compound & space group & theory & mean bond length between the Hf site and its 6 nearest neighbours [angstrom] \\
\hline
MoHfTi2Se8 & Cm & r2SCAN+rVV10 & 2.640 \\
Hf2SnSe6 & C2/m & r2SCAN+rVV10 & 2.675 \\
SnHfS4 & P2/m & r2SCAN+rVV10 & 2.557 \\
HfSn4S8Se2 & C2/m & r2SCAN+D3(BJ) & 2.597 \\
MnHfO4 & P2_1/c & r2SCAN & 2.059 \\
SnHfSr2O6 & C2/m & r2SCAN & 2.062 \\
Hf2UO6 & C2/m & PBEsol & 2.070 \\